DFT results

[r²SCAN] BaNb₄O₆ (Cmmm), P atom occupying an O lattice site (4-fold site), substituted fraction x = 1/18: energy of substitution = 6.5 eV
[HSE06] Ni6CuIn5 (P-6m2), Ga substituting for In (site 2 of 4), 1 in 15: energy of substitution = -0.4 eV
[r²SCAN] perovskite MnTiO₃, (001) slab, thickness t = 10.2 Å (remark: not the ground state): electron affinity = 3.6 eV
[r²SCAN+SOC] AgGaTe₂ (R3m), (112̄0) slab, thickness t = 4.4 Å: surface energy σ = 0.1 J/m^2
[r²SCAN0] ZrTi2SiO8 (Cmmm), neutral O vacancy (next to 1 Si and 2 Ti), 48-atom cell: calculated widest DOS gap near the Fermi level EF = 1.823 eV, calculated gap between the highest occupied and lowest unoccupied levels = 0.024 eV, cell spin magnetic moment = 2 Bohr magnetons, largest local spin magnetic moment μ_spin = 0.377 Bohr magnetons
[HSE06] ordered Sn₀.₂Ge₀.₈Se₀.₄Te₀.₆ (R3m), (112̄0) slab, thickness t = 6.2 Å (remark: doubtful: the cell's symmetry or starting geometry may have kept it from a lower structure): calculated bandgap = 1.0 eV
[TASK] Al₄CN₂S (I4̄2m): calculated bandgap = 1.8 eV
[GGA-PBEsol] ordered Mg₀.₅Cd₀.₅S₀.₂₅Te₀.₇₅ (C2), Se atom occupying a Te lattice site (site 2 of 2), substituted fraction x = 1/12: calculated widest DOS gap near the Fermi level EF = 1.325 eV, calculated gap between the highest occupied and lowest unoccupied levels = 1.325 eV